DFT results

Q: What does HSE06 give for monoclinic ScTiO₃ (space group Cc)?
A: The computed bandgap energy is 2.19 eV.

Q: What does HSE06 give for cubic ordered CdTe₀.₂₅Se₀.₇₅ (space group P-43m)?
A: The computed bandgap energy is 1.40 eV.

Q: What does HSE06 give for triclinic Rb₄La₂BiSbF₁₆ (space group P1)?
A: The computed bandgap energy is 5.79 eV.

Q: What does HSE06 give for AgZn2GaTe4 (space group I-42m)?
A: The computed bandgap energy is 1.72 eV.

Task: estimate the r²SCANh result for orthorhombic LiAlAs₂ (space group Pca2₁).
Answer: computed bandgap energy 2.02 eV

Q: What does r²SCAN+rVV10 give for monoclinic Sr₂HgSbO₆ (space group C2/m)?
A: The computed bandgap energy is 0.44 eV.

Task: estimate the HSE06 result for hexagonal NaTaSe₂ (space group P6₃/mmc).
Answer: computed bandgap energy 0.89 eV

Task: estimate the r²SCAN result for orthorhombic Sc₃InO₆ (space group Pcca).
Answer: computed bandgap energy 3.87 eV